an interstitial Li impurity in a-Si:H with hydrogen concentration of 10 at.% (E_F halfway between the valence and conduction band edges) was studied in r2SCAN+rVV10 on r2SCAN geometries (remark: not checked against measurements; a learned potential made the glass), where its energetically favoured charge state equals 1 e.